First-principles data

Crystal	Space group	Theory	Result
Mg3NP	#62	DFT (PBE)	min. optical phonon freq. at Γ (imag. as negative) 60.02 cm^-1; one-third of the trace of the high-frequency dielectric tensor 8.867
Sn3ZnO4	Pmm2	PBE+D3(BJ)	min. optical phonon freq. at Γ (imag. as negative) 60.67 cm^-1
InGaAlAs3	P3m1	MACE-MPA-0+D3(BJ) (machine-learned potential)	min. optical phonon freq. at Γ (imag. as negative) 44.51 cm^-1
RhCo	#194	DFT (PBEsol)	min. optical phonon freq. at Γ (imag. as negative) 87.54 cm^-1
NbW6	#12	PET-OMat-S (machine-learned potential)	min. optical phonon freq. at Γ (imag. as negative) 98.25 cm^-1
W2MoS3Se3	Cm	SevenNet-0+D3(BJ) (machine-learned potential)	min. optical phonon freq. at Γ (imag. as negative) 60.65 cm^-1
RuCuAl4	P4/mmm	DFT (PBEsol)	min. optical phonon freq. at Γ (imag. as negative) 128.2 cm^-1
TaWS4	#8	PBE+D3(BJ)	min. optical phonon freq. at Γ (imag. as negative) 116.3 cm^-1